Computed values

[PBE] β-ZrSi [Cmcm], neutral Zr vacancy, 24-atom cell: mean outward shift of the defect site's first shell of neighbours = -0.055 Å, largest shift of a host atom = 0.090 Å
[LDA] GaAlP2 [P3m1], neutral Ga vacancy (site 2 of 3), 36-atom cell: mean outward shift of the defect site's first shell of neighbours = -0.215 Å, largest shift of a host atom = 0.244 Å
[PBEsol] Li2NbBiO6 [R3], neutral Bi vacancy defect (VBi), calculated in a cell of 40 atoms: mean outward shift of the defect site's first shell of neighbours = 0.277 Å, largest shift of a host atom = 0.558 Å
[PBEsol] Pb2MgSeTe2 [P3m1], neutral Pb vacancy defect (VPb) (next to 6 Te), calculated in a cell of 24 atoms: mean outward shift of the defect site's first shell of neighbours = -0.050 Å, largest shift of a host atom = 0.211 Å
[PBEsol] WGeSi [Cmmm], neutral W vacancy defect (VW) (next to 4 Ge and 6 Si), calculated in a cell of 36 atoms: mean outward shift of the defect site's first shell of neighbours = -0.052 Å, largest shift of a host atom = 0.104 Å
[PBEsol] Cd5HgS6 [Pm], neutral S vacancy defect (VS) (site 4 of 6), calculated in a cell of 24 atoms: mean outward shift of the defect site's first shell of neighbours = -0.225 Å, largest shift of a host atom = 1.135 Å
[PBE] MgCd3Zn2S6 [P3m1], neutral Mg on the S site (MgS) (site 4 of 6), calculated in a cell of 36 atoms: mean outward shift of the defect site's first shell of neighbours = 0.907 Å, largest shift of a host atom = 1.503 Å
[PBE] ordered Ge0.5Si2.5N4 [I-4], neutral Si vacancy defect (VSi) (site 2 of 2), calculated in a cell of 28 atoms: mean outward shift of the defect site's first shell of neighbours = 0.196 Å, largest shift of a host atom = 0.232 Å
[PBEsol] PtIn2 [Fm-3m], neutral Pt vacancy defect (VPt), calculated in a cell of 24 atoms: mean outward shift of the defect site's first shell of neighbours = -0.061 Å, largest shift of a host atom = 0.061 Å
[PBEsol] CdZnSn2O6 [R3], neutral Cd-on-Zn antisite, 40-atom cell: mean outward shift of the defect site's first shell of neighbours = 0.103 Å, largest shift of a host atom = 0.156 Å
[PBEsol] AuCu3 [P-6m2], neutral Au on the Cu site (AuCu) (next to 12 Cu), calculated in a cell of 36 atoms: mean outward shift of the defect site's first shell of neighbours = 0.063 Å, largest shift of a host atom = 0.088 Å
[PBE] ordered Ge0.7Si0.3 [R3m], neutral Ge vacancy defect (VGe) (site 4 of 7), calculated in a cell of 30 atoms: mean outward shift of the defect site's first shell of neighbours = -0.363 Å, largest shift of a host atom = 0.441 Å